Computed values

When the H-La pair (H_i–La_Hf) in HfO2 (space group Pca2_1, no. 29) (charge -2, C1 symmetry, local vibrational mode: the 3rd highest of 3) is calculated with HSE06 at r²SCAN's lattice, the harmonic frequency is 1164 cm^-1. When the band of the torsion of OH bonded to Ta (the lower in wavenumber of 2 such; one mode per cell) at the reacting site before the step Ta-O-H* + HfCl4 → Ta-O-HfCl3* + HCl (earlier: TaCl5 binds at O-H and loses Cl as HCl, then H2O replaces the grafted group's Cl with OH, releasing HCl (four times)) on low-cristobalite SiO2(101) (single-silanol coverage: 4.9 nm⁻²) (A_cell = 1.6 nm²) is calculated with r²SCAN+rVV10 (remark: such values missed their lab check in r2SCAN+rVV10; less sure, as it couples to atoms that were held), the harmonic vibrational frequency is 451 cm^-1 and the harmonic band position after H → D exchange is 341 cm^-1. We ran r²SCAN+rVV10 on the band of the scissor of NH2 bonded to Ru and Si (one mode per cell) at the reacting site after the step Ru(dmbd)(CO)3 → Ru(dmbd)(CO)2* + CO (dmbd = 2,3-dimethylbutadiene) on β-Si3N4(0001) with surface densities of 6.0 nm⁻² for NH2 and 6.0 nm⁻² for NH (A_cell = 1.5 nm²) (remark: such values missed their lab check in r2SCAN+rVV10; the product may have lower forms) and found that its harmonic vibrational frequency is 1588 cm^-1 and its harmonic band position after H → D exchange is 1168 cm^-1. When the band of the C-H stretch of CH3 bonded to C (the lower in wavenumber of 2 such; 2 modes per cell) at the reacting site after the step SiH3(NiPr2) → SiH3* + NiPr2* on clean Ru(0001) surface (A_cell = 1.0 nm²) is calculated with rev-vdW-DF2 (remark: such values missed their lab check in r2SCAN+rVV10; the product may have lower forms), the intensity-weighted mean harmonic frequency is 2795 cm^-1. We ran rev-vdW-DF2 on the band of the Mo-O stretch of O bonded to Ga and Mo (mixed with the Ga-O stretch of O bonded to Ga and Mo; bend of OH bonded to two Zn; one mode per cell) at the reacting site before the step O-H* + O-MoO2Cl* → (O)2MoO2* + HCl (earlier: MoO2Cl2 binds at O-H and loses Cl as HCl) on amorphous InGaZnO4 with 6.9 OH per nm² (1.2 nm² cell) (remark: such values missed their lab check in r2SCAN+rVV10; one small patch, and a learned potential made the glass) and found that its harmonic vibrational frequency is 809 cm^-1. We ran rev-vdW-DF2 on the band of the Mo-Cl stretch of Cl bonded to Mo (one mode per cell) at the reacting site before the step MoO2Cl* → MoO2* + Cl* (earlier: MoO2Cl2 dissociates at its bond to Cl) on clean Ir(111) surface (A_cell = 1.0 nm²) (remark: such values missed their lab check in r2SCAN+rVV10) and found that its harmonic vibrational frequency is 411 cm^-1. We ran rev-vdW-DF2 on the band of the Si-C stretch of CH3 bonded to Si (one mode per cell) at the reacting site after the step SiH3CH3(g) → SiH3* + CH3* (at the two atoms of one dimer (bare Si and bare Si)) on (001) face of silicon (2×1 structure, rest of the surface covered with H) (A_cell = 2.4 nm²) (remark: the product may have lower forms) and found that its harmonic vibrational frequency is 660 cm^-1. When a Be-for-Si substitution (BeSi) in 4H-SiC (space group P6_3mc, no. 186) (4H polytype, charge -1, Cs symmetry, local vibrational mode: the 3rd highest of 3, mainly a stretch of C-Be, in a phonon gap) is calculated with r2SCAN (remark: its lab check passed, but had no case like this), the harmonic frequency is 695 cm^-1 and the wavenumber ν̃ in the harmonic approximation (C-13 rather than C-12 at a site 1.83 Å away from the defect's Be) is 680 cm^-1.